Simulation summary

According to PET-OMat-S (machine-learned potential), Al3NiAg (space group P3m1) has a K0 of 109 GPa.
At the DFT-PBEsol level, ScNi2Si2 (space group I4/mmm) shows a K0 of 156 GPa.
At the DFT-PBEsol level, CuAu-ordered GaAlN2 (space group P-4m2) shows a K0 of 194 GPa.
According to PET-OMat-S (machine-learned potential), AlRu2Ta3 (space group P4/mmm) has a K0 of 189 GPa.